wurtzite aluminum nitride (space group #186), (10-10)-oriented surface, 13.5 Å film by GGA-PBE → mean distance to the nearest neighbour 1.864 Å, distance between the film's outermost nuclei 11.69 Å, shortest distance between two atoms 1.779 Å
InGa2AsSb2 (space group P3m1), (11-20) surface, 8.8 Å film by GGA-PBE → mean distance to the nearest neighbour 2.615 Å, distance between the film's outermost nuclei 7.743 Å, shortest distance between two atoms 2.461 Å
ZnCl2 (zinc chloride) (space group #33), (100)-oriented surface, 6.4 Å film by GGA-PBEsol → mean distance to the nearest neighbour 2.243 Å, distance between the film's outermost nuclei 3.917 Å, shortest distance between two atoms 2.228 Å
In3Se2S (space group #8), nanosheet, 1 layer by PBE+D3(BJ) → mean distance to the nearest neighbour 2.604 Å, height between the outermost atoms 5.455 Å, lattice constant a 3.966 Å, lattice constant b 20.57 Å
Si3H, nanosheet, with F for the outermost H by GGA-PBEsol → mean distance to the nearest neighbour 1.987 Å, height between the outermost atoms 10.26 Å, distance from a replaced site to the nearest atom of the rest of the film 1.627 Å
Zn5S3Se2 (space group #5), (100)-oriented surface, 17.3 Å film by GGA-PBEsol → mean distance to the nearest neighbour 2.302 Å, distance between the film's outermost nuclei 17.10 Å, shortest distance between two atoms 2.132 Å
NiZnInSb (space group #156), (11-20)-oriented surface, 4.2 Å film by GGA-PBE → mean distance to the nearest neighbour 2.518 Å, distance between the film's outermost nuclei 3.228 Å, shortest distance between two atoms 2.485 Å
CoCuAl (space group #216), (110)-oriented surface, 5.8 Å film by GGA-PBEsol → mean distance to the nearest neighbour 2.328 Å, distance between the film's outermost nuclei 4.556 Å, shortest distance between two atoms 2.237 Å
GeTe (germanium telluride) (space group #62), (100)-oriented surface, 12.0 Å film by GGA-PBE → mean distance to the nearest neighbour 2.766 Å, distance between the film's outermost nuclei 9.244 Å, shortest distance between two atoms 2.757 Å
orthorhombic dinickel germanide, (010)-oriented surface, 3.8 Å film by GGA-PBE → mean distance to the nearest neighbour 2.420 Å, distance between the film's outermost nuclei 2.223 Å, shortest distance between two atoms 2.381 Å
Ga3PSb2 (space group Imm2), (100) surface, 6.2 Å film by r²SCAN → mean distance to the nearest neighbour 2.451 Å, distance between the film's outermost nuclei 4.806 Å, shortest distance between two atoms 2.318 Å
orthorhombic nickel germanide (space group #62), (100)-oriented surface, 10.8 Å film by GGA-PBE → mean distance to the nearest neighbour 2.371 Å, distance between the film's outermost nuclei 10.07 Å, shortest distance between two atoms 2.331 Å
Cu2HfP2 (space group #164), (0001)-oriented surface, 12.1 Å film by GGA-PBEsol → mean distance to the nearest neighbour 2.312 Å, distance between the film's outermost nuclei 9.733 Å, shortest distance between two atoms 2.184 Å
Ga2NAs (space group #156), (11-20)-oriented surface, 5.4 Å film by r²SCAN → mean distance to the nearest neighbour 2.034 Å, distance between the film's outermost nuclei 4.521 Å, shortest distance between two atoms 1.864 Å
Ga5AlP6 (space group #8), (010)-oriented surface, 11.5 Å film by GGA-PBEsol → mean distance to the nearest neighbour 2.335 Å, distance between the film's outermost nuclei 10.06 Å, shortest distance between two atoms 2.317 Å
zircon-type yttrium orthovanadate, (110)-oriented surface, 10.1 Å film by GGA-PBEsol → mean distance to the nearest neighbour 1.799 Å, distance between the film's outermost nuclei 9.483 Å, shortest distance between two atoms 1.695 Å
HgMg4Te5 (space group #82), (100)-oriented surface, 10.2 Å film by r²SCAN → mean distance to the nearest neighbour 2.753 Å, distance between the film's outermost nuclei 9.286 Å, shortest distance between two atoms 2.723 Å
Mg2CdO3 (space group #71), (010)-oriented surface, 6.7 Å film by GGA-PBEsol → mean distance to the nearest neighbour 2.148 Å, distance between the film's outermost nuclei 4.646 Å, shortest distance between two atoms 2.104 Å
CoCuAl3 (space group #156), (11-20)-oriented surface, 8.1 Å film by GGA-PBEsol → mean distance to the nearest neighbour 2.401 Å, distance between the film's outermost nuclei 6.232 Å, shortest distance between two atoms 2.323 Å
HfZrC2 (space group #166), (11-20)-oriented surface, 4.9 Å film by GGA-PBEsol → mean distance to the nearest neighbour 2.258 Å, distance between the film's outermost nuclei 3.171 Å, shortest distance between two atoms 2.232 Å
ScVSiGe (space group #26), (010)-oriented surface, 10.1 Å film by GGA-PBEsol → mean distance to the nearest neighbour 2.510 Å, distance between the film's outermost nuclei 9.410 Å, shortest distance between two atoms 2.393 Å
CoCuSi4 (space group #166), (11-20)-oriented surface, 3.9 Å film by GGA-PBE → mean distance to the nearest neighbour 2.330 Å, distance between the film's outermost nuclei 2.337 Å, shortest distance between two atoms 2.301 Å
In3Te4 (space group R-3m), sheet, 1 layer by PBE+D3(BJ) → mean distance to the nearest neighbour 2.935 Å, height between the outermost atoms 10.62 Å, lattice constant a 4.253 Å
cubic Mo4GaS8, (001)-oriented surface, 4.9 Å film by GGA-PBE → mean distance to the nearest neighbour 2.325 Å, distance between the film's outermost nuclei 2.855 Å, shortest distance between two atoms 2.316 Å